Computed values

At the HSE06 on r2SCAN geometries level, an In atom (bonded to 5 O at 2.03 to 2.31 Å) in low-density non-crystalline InGaZnO4 (mass density 4.75 g/cm³) (melt-quench model no. 7, without defects) (remark: such values missed their lab check, which had only other elements; a learned potential made the glass) shows a quadrupole coupling C_Q of ¹¹⁵In of -434 MHz.